fluorinated monoclinic HfO2(-111), with 18.3 F per nm², surface F atom (bonded to Hf; 0.5 Å below the adsorbate-free surface's top heavy atom) beside intact adsorbed SiH3(NiPr2), coverage 0.76 per nm² by r2SCAN ΔSCF on r2SCAN+rVV10 geometries (remark: its lab check passed, but had no case like this; the surface is metastable, as it has a lower form; a bond of the surface opens) -> binding energy E_b of the fluorine 1s level with respect to the vacuum level of the surface without adsorbates (calibrated to one measured line) 691.15 eV
(2×1)-reconstructed Si(100) surface with one Si–NH₂ and one Si–H per dimer, all Si–NH₂ on the same side of the row, F atom (bonded to Cl; accepting an H bond from N; one of 3 alike) of intact adsorbed ClF3, at a coverage of 0.85/nm² by r2SCAN ΔSCF on r2SCAN+rVV10 geometries (remark: at best metastable, as a reacted form is lower; less sure, as electrons probably drifted into a level that the hole pulls down) -> binding energy E_b of the fluorine 1s level with respect to the vacuum level of the surface without adsorbates (calibrated to one measured line) 688.22 eV
(111) facet of MgO, hydroxylated to 13.1 bridging OH per nm², F atom (bonded to W; one of 6 alike) of intact adsorbed WF6, at a coverage of 1.09/nm² by PBEsol ΔSCF on r2SCAN+rVV10 geometries (remark: its lab check passed, but had no case like this; at best metastable, as a reacted form is lower; a bond of the surface opens; less sure, as electrons probably drifted into a level that the hole pulls down) -> binding energy E_b of the fluorine 1s level with respect to the vacuum level of the surface without adsorbates (calibrated to one measured line) 687.26 eV
fluorinated β-Ga₂O₃(010) bearing 2.9 terminal and 8.7 bridging F per square nanometre, surface F atom (bonded to Ga, and to Si of the adsorbate; 0.1 Å below the adsorbate-free surface's top heavy atom) beside reacted SiMe3Cl (split into C3H9Si (on F) and Cl (on Ga)), at a coverage of 0.73/nm² by HSE06 ΔSCF on r2SCAN+rVV10 geometries (remark: its lab check passed, but had no case like this; the surface is metastable, as it has a lower form; other products may be lower) -> binding energy E_b of the fluorine 1s level with respect to the vacuum level of the surface without adsorbates (calibrated to one measured line) 692.82 eV
amorphous HfO₂ layer between (001)-oriented Ti₃AlC electrodes, added F atom (bonded to 1 Al at 1.95 Å and 2 Hf at 2.28 to 2.30 Å; 1.8 Å into the amorphous HfO2 from the electrode's outer plane) at F on O's site (1.8 Å into the amorphous HfO2 from the electrode's outer plane) in a stack by r2SCAN ΔSCF (remark: atoms' shifts narrowly missed their lab check; one small model of the interface; the stack's own moments are left out; the oxide's binding energies are probably too high) -> F 1s BE (vs. E_F, calibrated to one measured line) 686.70 eV
wurtzite (B4) ZnO with a bare (10-10) surface, F atom (bonded to Mo; F-Mo 1.85 Å) of intact adsorbed MoF6, at a coverage of 0.75/nm² by PBEsol ΔSCF on r2SCAN+rVV10 geometries (remark: its lab check passed, but had no case like this; at best metastable, as a reacted form is lower; a bond of the surface opens; less sure, as electrons probably drifted into a level that the hole pulls down) -> binding energy E_b of the fluorine 1s level with respect to the vacuum level of the surface without adsorbates (calibrated to one measured line) 689.47 eV
structurally distorted (100)-oriented cubic TaN with a bare surface, F atom (bonded to Ta of the surface; one of 4 alike) of reacted SF4 (split into S (on Ta) and 4 × F (on Ta)), at a coverage of 0.65/nm² by r2SCAN ΔSCF on r2SCAN+rVV10 geometries (remark: its lab check passed, but had no case like this; the thin slab distorts; the surface is metastable, as it has a lower form; the slab is probably too thin, so it may be 0.4 eV off; other products may be lower) -> F 1s core-level binding energy relative to E_F (calibrated against one experimental peak) 684.18 eV
adsorbate-free (100) surface of Si₀.₅Ge₀.₅ with p(2×2)-ordered tilted dimers, F atom (bonded to Si of the surface; F-surface Si 1.60 Å; one of 2 alike) of reacted ClF3 (split into Cl (on Ge) and 3 × F (on Si)), at a coverage of 0.82/nm² by HSE06 ΔSCF on r2SCAN+rVV10 geometries (remark: one random arrangement of the alloy; other products may be lower) -> binding energy E_b of the fluorine 1s level with respect to the vacuum level of the surface without adsorbates (calibrated to one measured line) 690.19 eV
Al₂O₃ on In₃GaZn₂O₈ (both amorphous), added F atom (bonded to 1 Al at 1.83 Å and 1 Ga at 1.95 Å with an angle of 133°; 0.7 Å into the amorphous In3GaZn2O8 from the interface) at an O vacancy with added 2 F (charge 0; 0.7 Å into the amorphous In3GaZn2O8 from the interface) in a stack by PBEsol ΔSCF on HSE06 geometries (remark: atoms' shifts narrowly missed their lab check; one small model of the interface) -> F 1s BE vs. amorphous In₃GaZn₂O₈ VBM (calibrated to one measured line) 683.89 eV
pristine cobalt (0001) substrate, F atom (in F5W; bonded to W) of the adsorbed product of the step WF6 → WF5* + F*, at a coverage of 1.19/nm² by PBEsol ΔSCF on r2SCAN+rVV10 geometries (remark: its lab check passed, but had no case like this; the product may have lower forms) -> F 1s core-level binding energy relative to E_F (calibrated against one experimental peak) 684.39 eV
SiO2 on Si(001) (model 4), added F atom (bonded to 1 Si at 1.57 Å; 1.9 Å into the amorphous SiO2 from the interface) at a Si dangling bond (backed by three O) with added F (charge 0; 2.6 Å into the amorphous SiO2 from the interface) in a stack by HSE06 ΔSCF (remark: atoms' shifts narrowly missed their lab check; one small model of the interface) -> F 1s BE (vs. Si VBM, calibrated to one measured peak) 686.01 eV
bare (100) face of TiN, F atom (bonded to C, and to Ti of the surface; one of 2 alike) of intact adsorbed CH2F2, at a coverage of 0.86/nm² by PBEsol ΔSCF on r2SCAN+rVV10 geometries (remark: its lab check passed, but had no case like this; the hole is probably overscreened in this small cell) -> F 1s core-level binding energy relative to E_F (calibrated against one experimental peak) 688.76 eV
clean β-Si₃N₄(0001) surface, F atom (bonded to Si of the surface; F-surface Si 1.61 Å) of reacted MoF6 (split into F3Mo (on N) and 3 × F (on Si)), at a coverage of 0.67/nm² by HSE06 ΔSCF on r2SCAN+rVV10 geometries (remark: its lab check passed, but had no case like this; the surface is metastable, as it has a lower form; other products may be lower) -> binding energy E_b of the fluorine 1s level with respect to the vacuum level of the surface without adsorbates (calibrated to one measured line) 691.97 eV
bare Ge(100), with buckled dimers (p(2×2)), F atom (bonded to Ge of the surface; F-surface Ge 1.76 Å) of reacted SF4 (split into F2S (on Ge) and 2 × F (on Ge)), coverage 0.78 per nm² by HSE06 ΔSCF on r2SCAN+rVV10 geometries (remark: its lab check passed, but had no case like this; other products may be lower) -> binding energy E_b of the fluorine 1s level with respect to the vacuum level of the surface without adsorbates (calibrated to one measured line) 688.77 eV
clean (010)-oriented NiSi surface (Pnma convention, b shorter than a and c), F atom (bonded to S; one of 3 alike) of intact adsorbed SF4, at a coverage of 0.89/nm² by PBEsol ΔSCF on r2SCAN+rVV10 geometries (remark: its lab check passed, but had no case like this; the thin slab distorts; the surface is metastable, as it has a lower form; at best metastable, as a reacted form is lower) -> F 1s core-level binding energy relative to E_F (calibrated against one experimental peak) 685.07 eV
pseudomorphic Al₀.₂₅Ga₀.₇₅N layer on a GaN(0001) substrate, added F atom (bonded to 2 Ga at 1.92 to 1.94 Å with an angle of 141°; 2.2 Å into the GaN from the interface at the Ga face (0001) of GaN) at an N vacancy with added F (charge 0; 2.2 Å into the GaN from the interface at the Ga face (0001) of GaN) in a stack by PBEsol ΔSCF on HSE06 geometries (remark: atoms' shifts narrowly missed their lab check; one small model of the interface; the alloy is an ordered stand-in) -> fluorine 1s core-electron binding energy (ref. GaN VBM, single-line experimental calibration) 684.19 eV
(0001)-oriented AlN with three-quarters of a monolayer of fluorine atoms, referenced to the topmost aluminum layer, surface F atom (bonded to Al; 0.1 Å below the adsorbate-free surface's top heavy atom; one of 3 alike) beside reacted HBr (split into Br (on Al) and H (on F)), at a coverage of 1.00/nm² by r2SCAN ΔSCF on r2SCAN+rVV10 geometries (remark: its lab check passed, but had no case like this; the slab has an unscreened polarization field; the slab's own field lowers the top's lines by roughly 0.55 eV against the substrate's; other products may be lower) -> binding energy E_b of the fluorine 1s level with respect to the vacuum level of the surface without adsorbates (calibrated to one measured line) 690.46 eV
amorphous Si2N2O with 1.7 NH2, 3.4 OH and 3.4 NH per nm², F atom (in CF2; bonded to C; one of 2 alike) of reacted CF2 (inserted into a surface Si-N bond), coverage 0.85 per nm² by r2SCAN ΔSCF on r2SCAN+rVV10 geometries (remark: its lab check passed, but had no case like this; one small patch, and a learned potential made the glass; the surface is metastable, as it has a lower form; other products may be lower) -> binding energy E_b of the fluorine 1s level with respect to the vacuum level of the surface without adsorbates (calibrated to one measured line) 691.16 eV
clean C54-TiSi₂(001), F atom (bonded to C, and to Ti of the surface; one of 2 alike) of intact adsorbed CF2, at a coverage of 0.64/nm² by PBEsol ΔSCF on r2SCAN+rVV10 geometries (remark: its lab check passed, but had no case like this; the thin slab distorts; the surface is metastable, as it has a lower form; at best metastable, as a reacted form is lower) -> F 1s core-level binding energy relative to E_F (calibrated against one experimental peak) 686.13 eV
clean (0001) surface of hexagonal La₂O₃, F atom (in ClF; bonded to Cl) of reacted ClF3 (split into ClF (on La) and 2 × F (on La)), at a coverage of 0.83/nm² by PBEsol ΔSCF on r2SCAN+rVV10 geometries (remark: its lab check passed, but had no case like this; other products may be lower; a little less sure, as it converged slowly) -> binding energy E_b of the fluorine 1s level with respect to the vacuum level of the surface without adsorbates (calibrated to one measured line) 689.55 eV
clean anatase TiO₂(101), F atom (bonded to C, and to Ti of the surface; one of 2 alike) of intact adsorbed hexafluorobutadiene, at a coverage of 0.86/nm² by HSE06 ΔSCF on r2SCAN+rVV10 geometries (remark: its lab check passed, but had no case like this; at best metastable, as a reacted form is lower) -> binding energy E_b of the fluorine 1s level with respect to the vacuum level of the surface without adsorbates (calibrated to one measured line) 693.40 eV
hydroxylated α-Al2O3(1-102), with 4.1 terminal OH and 4.1 bridging OH per nm², F atom (bonded to Al of the surface; accepting 2 H bonds from O) of reacted HF (split into F (on Al) and H (on O)), coverage 0.82 per nm² by r2SCAN ΔSCF on r2SCAN+rVV10 geometries (remark: its lab check passed, but had no case like this; other products may be lower) -> binding energy E_b of the fluorine 1s level with respect to the vacuum level of the surface without adsorbates (calibrated to one measured line) 689.87 eV
bare Ir(111), F atom (in F5W; bonded to W; F-W 1.89 Å) of the adsorbed product of the step WF6 → WF5* + F*, coverage 0.98 per nm² by r2SCAN ΔSCF on r2SCAN+rVV10 geometries (remark: its lab check passed, but had no case like this; the product may have lower forms; a charge-transfer final state, so the main line may lie higher) -> F 1s core-level binding energy relative to E_F (calibrated against one experimental peak) 683.14 eV
bare bixbyite In2O3(111), F atom (bonded to 2 In of the surface; F-surface In 2.21 to 2.30 Å) of reacted NF3 (split into NO (with O from the slab, on O) and 3 × F (on In)), coverage 0.56 per nm² by r2SCAN ΔSCF on r2SCAN+rVV10 geometries (remark: its lab check passed, but had no case like this; other products may be lower) -> binding energy E_b of the fluorine 1s level with respect to the vacuum level of the surface without adsorbates (calibrated to one measured line) 689.66 eV
bare (110) face of In₀.₅Ga₀.₅As, F atom (in F2N; bonded to N; one of 2 alike) of reacted NF3 (split into F2N (on As) and F (on Ga and In)), at a coverage of 0.69/nm² by PBEsol ΔSCF on r2SCAN+rVV10 geometries (remark: its lab check passed, but had no case like this; the alloy is an ordered stand-in; other products may be lower; less sure, as electrons probably drifted into a level that the hole pulls down) -> binding energy E_b of the fluorine 1s level with respect to the vacuum level of the surface without adsorbates (calibrated to one measured line) 690.46 eV
hydroxylated monoclinic ZrO2(-111), with 4.5 bridging OH per nm², F atom (bonded to C; accepting an H bond from O; one of 3 alike) of intact adsorbed hexafluorobutadiene, coverage 0.75 per nm² by PBEsol ΔSCF on r2SCAN+rVV10 geometries (remark: its lab check passed, but had no case like this; less sure, as electrons probably drifted into a level that the hole pulls down) -> binding energy E_b of the fluorine 1s level with respect to the vacuum level of the surface without adsorbates (calibrated to one measured line) 691.41 eV